compound, space group, case, functional, remark, result, measured
SrPd₃Ag₂, P6/mmm, -, DFT (PBEsol), -, N(E) within ~0.4 eV of E_F 0.399 states/eV per atom, -
(0001)-oriented Ta₂Mo₅ surface, R3̄m, t_film = 12.8 Å, DFT (PBEsol), -, specific surface energy 3.25 J m-2, -
VAlO₃, P2₁/m, -, DFT (PBEsol), not the ground state, average volume per atom 10.7 Å³ per atom, -
VRh3, P63/mmc, -, r2SCAN meta-GGA, -, unit cell dimension a 5.379 Å; unit cell dimension c 4.282 Å, -
(010)-oriented dimanganese boride surface, Fddd, t_film = 7.1 Å, HSE06 hybrid DFT, -, calculated energy band gap 0.00 eV, "bulk Mn2B (phase not stated): band gap 0 eV (a metal, no gap)"
MnAgIn₂Se₂S₂, Fmm2, -, DFT (PBEsol), -, net magnetization 0.53 Bohr magnetons per atom, -
NaBaAgSnS₄, I4̄, "neutral vacancy on the barium sublattice, 32-atom simulation cell", r2SCAN meta-GGA, -, average outward breathing displacement of the defect's nearest neighbours 0.081 Å; maximum displacement of a host atom from its unrelaxed position 1.332 Å, -
antiperovskite Sr3SnO, Pm-3m, "Lu substituting for Sr, 8.33% Lu", r2SCAN meta-GGA, -, unit cell dimension a 5.104 Å; mean distance between the dopant and its 2 nearest neighbours 2.248 Å; lattice volume change on a per-atom basis -2.456 %, -